Calculations on the (11-20) surface of TaNbN2 in P-6m2 (8.9 Å film) with PBE (remark: doubtful: it includes the strain energy of another functional's geometry) yield a surface energy of 2.80 J/m2.

With LDA, we obtain for a neutral Se-on-Te antisite (site 5 of 5) in a sheet of Bi3Sb3Se4Te5 (30-atom cell) an out-of-plane distance between the outermost atoms of 7.219 Å, an average nearest-neighbor outward relaxation at the defect site of -0.025 Å and a largest atomic shift in the host crystal of 0.049 Å.